First-principles data

Q: What does HSE06-D3(BJ)//r2SCAN+rVV10 give for the ligand transfer F* + TiCl4 → Cl* + TiFCl3, which hands Cl to a top Ga atom (originally bonded to 3 F and 2 O; already with 2 Cl in place of as many F) on fluorinated β-Ga2O3(010), with 11.6 F per nm² (1.37 nm² cell) (remark: not checked against measurements; the surface is metastable, as it has a lower form)?
A: The energy of the most stable bound state found, relative to the separated reactants is -1.89 eV.

Task: estimate the r2SCAN+rVV10 result for the etch step (*N)3SiF + HF(g) → (*N)2SiF2 + *NH (HF breaking the Si-N back bond) on a-Si3N4 with 4.3 NH2/nm² and 4.3 NH/nm² (1.16 nm² slab cell, reaction at the Si with starting bonds of 1.61 Å to F and 1.74, 1.74 and 1.75 Å to N, of which the 1.75 Å one is cleaved) (remark: a proton is already shared or passed in the adsorbed state; one patch of a glass that a learned potential made; one site of one small amorphous model; the surface is metastable, as it has a lower form).
Answer: vibrational zero-point correction to ΔE‡ with respect to the pre-reaction adsorption complex -0.05 eV and ZPE correction to the reactant adsorption energy 0.08 eV

Task: estimate the HSE06-D3(BJ)//r2SCAN+rVV10 result for the etch step (*Ge)(*GeH)2GeBr + Br2(g) → (*GeH)2GeBr2 + *GeBr (Br2 breaking the Ge-Ge back bond) on Ge(110) with one H on each top Ge atom (surface area of 1.36 nm² per cell) (remark: not checked against measurements).
Answer: adsorption energy before reaction (negative if bound) -0.42 eV and ΔE from the separated reactants to the product -1.37 eV

Task: estimate the r2SCAN+rVV10 result for O2 adsorbed on hydroxylated α-Al2O3(0001), with 5.1 terminal OH and 5.1 bridging OH per nm² (coverage 0.73 per nm², intact) (remark: not checked against measurements).
Answer: E_slab+ads − E_slab − E_ads,free -0.12 eV

Q: What does LAK on r2SCAN geometries give for an In atom (with a share of the trapped electrons; neighbours O at 2.14, 2.15 and 2.22 Å; nearest metal Zn at 2.69 Å; 3.23 Å from the defect) at an O vacancy holding one H (charge -1; as H on metal; the missing O was bonded to 2 In and 2 Zn; nearest metals Zn at 2.1 Å, Zn at 2.2 Å, In at 2.5 Å, In at 2.5 Å and In at 3.2 Å) in In-Zn-O in the amorphous phase (In:Zn at. ratio 2:1) (remark: such values missed their lab check, which had only other elements; a learned potential made the glass; the structure isn't a minimum in HSE06; it may ionize in a larger cell; metals trap two of the electrons, and in HSE06 such forms are almost never as stable as charge +1; includes a lasting rearrangement of the glass)?
A: The ¹¹⁵In NMR quadrupolar coupling parameter C_Q is 229 MHz and the electric field gradient asymmetry parameter is 0.87.

Q: What does r2SCAN ΔSCF on HSE06 geometries give for an O atom (bonded to 2 Ga at 1.91 to 2.02 Å and 2 In at 2.17 to 2.48 Å; 4.4 Å from the defect's centre; 4.4 Å into the amorphous InGaZnO4 from the interface) at an O vacancy (charge +2; 0.9 Å into the amorphous InGaZnO4 from the interface) in a stack of amorphous HfO2 on an amorphous InGaZnO4 substrate (remark: atoms' shifts narrowly missed their lab check; one small model of the interface; includes a wider rearrangement of the stack)?
A: The O 1s binding energy shift with respect to the same atom without the defect is 1.09 eV.

Task: estimate the DD-r2SCAN result for C on O's site next to La on Hf's site in monoclinic HfO2 (space group P21/c) (on the O site with 4 Hf neighbours at a mean 2.20 Å, net spin 0 μB at charge -1 and 1 μB at charge -2, in a metastable form at charge -2) (remark: a lower electronic state was found; the host also self-traps holes; such values missed their lab check).
Answer: PL FWHM (0 K, hole capture, initial charge -2) 0.44 eV

Task: estimate the r2SCAN result for α-Ga2O3 (R-3c) with Ce on 6.25% of the Ga sites (2.6×10²¹ cm⁻³) (periodic array of neutral dopants, at the undoped r2SCAN lattice) (remark: not checked against measurements).
Answer: mean normal strain (εxx + εyy + εzz)/3 on freeing the cell 1.257 %, c-axis lattice strain upon cell relaxation 0.149 %, lattice strain perpendicular to the c axis upon cell relaxation 1.811 %, dopant lattice expansion coefficient β = (Δa/a)/N 4.85 Å³ and calculated energy gap change attributable purely to doping-induced lattice strain -0.445 eV

Q: What does RPBE on r2SCAN geometries give for the point defect Cd_{C} in cubic ZrC (zirconium carbide) (space group #225) (chemical potentials bounded by the elemental phases or spontaneous vacancy formation, competing compounds not considered) (remark: not checked against measurements)?
A: The Cd impurity formation energy in the Zr-rich limit, referenced to bulk Cd is 4.16 eV and the Cd impurity formation energy in the C-rich limit, referenced to bulk Cd is 5.03 eV.

Q: What does RPBE//rev-vdW-DF2 give for the reaction Ru(cymene)(chd)* → Ru(cyclo[C(C(CH3)2)CHCHC(CH3)CHCH])(chd)* + H* on Ru(0001) precovered with 7.5 O per nm² (1.59 nm² cell, chd: 1,3-cyclohexadiene, cymene: p-cymene) (remark: any barrier to entering the layer is left out)?
A: The ETS relative to the gas-phase reactant is 1.40 eV.

Task: estimate the PBEsol on HSE06 geometries result for the Te_{P}-H_{i} associate in GaP (gallium phosphide) (charge +1, spin 1/2, about Cs symmetry, nucleus: P with 1 H at 1.50 Å and 4 Ga at 2.36 to 2.62 Å, 2.62 Å from the atom with the most spin) (remark: this charge is never the stable one; the isotropic part lacks core polarization; in a test radical the isotropic part was over 25% off the all-electron value).
Answer: isotropic ³¹P hyperfine coupling constant 124 MHz and b(³¹P) (A∥ = a + 2b) -4.65 MHz

Q: What does r2SCAN+rVV10 give for the (101) surface of orthorhombic Hf0.5Zr0.5O2 in space group Pbcn (No. 60) (in H2O at Δμ = -1.5 eV (reference: free H2O molecule at 0 K), lowest-γ termination found) (remark: not checked against measurements)?
A: The water coverage is 4.9 H2O per nm².

Task: estimate the rev-vdW-DF2//r2SCAN+rVV10 result for the etch step *GaF + *NH + HCl(g) → *GaF-Cl + *NH-H (HCl splitting its H-Cl bond over GaF and NH) on GaN(10-10) surface passivated with one fluorine atom on every top-layer gallium and one hydrogen atom on every top-layer nitrogen (simulation cell of 0.99 nm²) (remark: not checked against measurements).
Answer: E(TS) − E(adsorbed reactants) 1.90 eV, transition state energy ETS referenced to the free reactants 1.48 eV and activation energy of the reverse reaction 0.47 eV

Q: What does optB88-vdW//rev-vdW-DF2 give for surface reaction Al(C2H5)3Br* → Al(C2H5)2Br* + C2H5* over Al-terminated D0_23-ZrAl3(110) (remark: this method puts whole depositions too far uphill)?
A: The reaction energy relative to isolated adsorbed species, without coadsorbate interactions is -0.57 eV.

Task: estimate the LAK on r2SCAN geometries result for a Ga atom (bonded to 4 O at 1.85 to 1.91 Å) in amorphous In-Ga oxide (In:Ga = 1:1) (defect-free, quenched sample 7) (remark: such values missed their lab check; a learned potential made the glass).
Answer: nuclear quadrupole coupling constant C_Q of ⁷¹Ga 32.8 MHz

Task: estimate the r2SCAN ΔSCF result for a Ga atom (with a share of the trapped electrons; neighbours O at 1.89, 1.91 and 2.04 Å; nearest metal Zn at 2.62 Å; 1.51 Å from the defect) at an O vacancy (charge 0; the missing O was bonded to 2 Ga and 1 Zn; nearest metals Ga at 1.5 Å, Zn at 1.8 Å, In at 2.5 Å, Ga at 3.0 Å and Zn at 3.2 Å) in amorphous In-Ga-Zn oxide (In:Ga:Zn = 2:3:1) (remark: not checked against measurements; a learned potential made the glass).
Answer: Ga 2p core-level binding energy shift relative to the Ga average in the defect-free film -0.72 eV

Q: What does rev-vdW-DF2 give for the dissociation of adsorbed CH2CCHC(CH2)O into adsorbed CH2C(O)CHCCH and H on the Al/Ru-terminated RuAl(110) surface (remark: not checked against measurements)?
A: The reaction energy relative to isolated adsorbed species, without coadsorbate interactions is -0.38 eV.

Q: What does r2SCAN+rVV10 give for the reaction O-AlEt2* + N2H4 → O-AlEt(NHNH2)* + C2H6 (co-reactant's ligand exchange; following O-H* + AlEt3 → O-AlEt2* + C2H6; the grafted Al is bonded to one O and one OH of the surface) on α-cristobalite SiO2(101) with 4.9 single silanols per nm² (1.63 nm² cell)?
A: The TS imaginary frequency (lower bound) is 847 cm⁻¹.

Q: What does spin-polarized r2SCAN+rVV10 on geometries relaxed without spin give for (001)-oriented polar orthorhombic Hf0.5Zr0.5O2 (space group Pca2_1) between short-circuited (110)-oriented molybdenum electrodes (8 cation planes thick, ordered alloy, bcc Mo strained to fit the film, abrupt single-domain model, polarization counted from cubic fluorite, with W in place of all the outermost cations and 1 O added for each outermost cation at its top interface, at the bottom electrode) (remark: the same calculation in r2SCAN+rVV10 missed its lab check; includes any change in the interface's bonding)?
A: The electron barrier change ΔΦn upon polarization switching (away from the electrode minus toward it) is 0.14 eV.

Q: What does PBEsol give for the band of the bend of SH bonded to three Mo (the lower in wavenumber of 2 such; one mode per cell) at the reacting site after the step H2S → SH* + H* (H2S dissociates at a bond to H) on (2×1)-O on Mo(110), 0.5 ML, threefold hollow adsorption (in-plane cell area of 1.1 nm²) (remark: not checked against measurements; the product may have lower forms)?
A: The integrated IR absorption intensity per cell, polarised along the surface normal is 0.1 km/mol.

Q: What does PBE0-D3(BJ)//ωB97X-D3(BJ) give for the gas-phase insertion Ni(tmeda)Cl2 + SiF2 → Ni(SiClF2)(tmeda)Cl (tmeda: tetramethylethylenediamine) (remark: the same calculation in ωB97M-V missed its lab check on activation energies; spin-contaminated)?
A: The activation enthalpy at 298 K relative to the separated reactants on the singlet surface is 13.1 kJ mol⁻¹.

Q: What does r2SCAN give for an O atom (bonded to 2 In and 1 Zn; 2.97 Å from the defect) at an O vacancy (charge +2; the missing O was bonded to 2 In and 2 Zn; nearest metals Zn at 2.1 Å, In at 2.2 Å, In at 2.3 Å, Zn at 2.4 Å and Zn at 3.2 Å) in a-InGaZnO (In:Ga:Zn = 5:1:6) (remark: not checked against measurements; a learned potential made the glass; without the cell's charged background, about 0.2 eV higher per unit of positive charge; with the core hole its sign may differ)?
A: The O 1s binding energy shift in the initial-state approximation, relative to the O mean in the pristine film is -0.40 eV and the initial-state ΔBE(O 1s) vs. the same atom without the defect is 0.01 eV.

Task: estimate the r2SCAN result for an interstitial Fe atom in fluorinated silicate glass (SiOF) containing 7% F (mean of per-cell minimum-energy sites) (remark: not checked against measurements; the glass is a bond-switching model).
Answer: (2+/1+) double donor level above the valence band 2.46 eV, (1+/0) donor level above the valence band 3.85 eV and (0/1-) acceptor level above the valence band 5.27 eV

Q: What does r2SCAN+rVV10 give for the reaction H2O(g) → O(surface) + H2(g) on Ir(100) surface carrying 6.8 adsorbed oxygen atoms per nm², with no termination before adsorption (surface area of 1.18 nm² per cell) (remark: this method missed its lab check)?
A: The mean energy change of the reaction on going from zero to this coverage is 0.28 eV.

Task: estimate the r2SCAN result for the point defect Au_{Mg} in rutile magnesium fluoride (remark: the spin is unsure).
Answer: local magnetic moment on the Au atom in charge state +1, within its PAW sphere 1.15 μ_B and local magnetic moment on the Au atom in charge state 0, within its PAW sphere 0.69 μ_B

Q: What does r2SCAN ΔSCF on r2SCAN+rVV10 geometries give for a C atom (bonded to 3 H and C; 2.5 Å above the adsorbate-free surface's top heavy atom) of intact adsorbed AlEt3 on bare AlN(10-10) (coverage 1.08 per nm²) (remark: its lab check passed, but had no case like this; partly dissociated, with a bond stretched by over 18%; at best metastable, as a reacted form is lower)?
A: The C 1s binding energy (referenced to the vacuum level of the adsorbate-free surface, calibrated to one measured line) is 289.79 eV.

Q: What does RPBE on r2SCAN+rVV10 geometries give for a shorted capacitor of wurtzite Al0.67Sc0.33N (0001) between Pt(111) electrodes (8 cation planes thick, ordered alloy with zigzag chains of the rarer cation, fcc Pt strained to fit the film, single domain, with 1/3 O added for each outermost cation at its top interface, polarized away from the top interface) (remark: not checked against measurements; an interface reacted)?
A: The E⊥ in the film (normal to the film plane, negative if opposing P) is 3.7 MV/cm.

Q: What does r2SCAN give for an H atom (neighbours Ga at 1.59 Å (which has 4 O); nearest O at 2.41 and 2.52 Å; H at 2.29 Å) at an O vacancy holding two H (charge 0; as two H on metals; the missing O was bonded to 3 Ga; nearest metals Ga at 1.9 Å, Ga at 2.3 Å, Ga at 2.4 Å, Ga at 2.9 Å and Ga at 3.0 Å) in In-Ga-O in the amorphous phase (In:Ga at. ratio 1:2) (remark: such values missed their lab check, which had only other elements; a learned potential made the glass)?
A: The ²H quadrupolar coupling constant (C_Q) is 0.062 MHz and the electric field gradient asymmetry parameter is 0.26.

Task: estimate the LAK on r2SCAN geometries result for a Zn atom (bonded to 5 O at 1.94 to 2.25 Å) in In-Zn-O in the amorphous phase (In:Zn at. ratio 5:1) (quenched structure 5, no defects) (remark: such values missed their lab check; a learned potential made the glass).
Answer: zinc-67 quadrupolar coupling C_Q -21.3 MHz

Task: estimate the r2SCAN+rVV10//rev-vdW-DF2 result for the surface step cyclo-CCHCH2CHCHCHCHCH* → cyclo-CCCH2CHCHCHCHCH* + H* on θ-CuAl2(101) (Al/Cu termination) (remark: not checked against measurements).
Answer: reaction energy relative to isolated adsorbed species, without coadsorbate interactions 0.08 eV

Q: What does PBEsol at r2SCAN's lattice give for the point defect Cl_{O} in monoclinic zirconia (charge 0, at a 3-fold site of O, C1 symmetry, atom: the defect's Cl, with 3 Zr and 9 O as neighbours)?
A: The Einstein frequency along the stiffest axis (all other atoms fixed) is 423 cm⁻¹.

Task: estimate the TASK on r2SCAN geometries result for InAlP2 (P-4m2) with a substitutional Cd concentration of 6.8×10²⁰/cm³ (6.25% of Al lattice sites) (chemically ordered alloy, periodic neutral impurities, r2SCAN lattice of the undoped host, spin-orbit coupling neglected) (remark: not checked against measurements).
Answer: distance of EF below the VB edge 0.167 eV and EC − EF 2.721 eV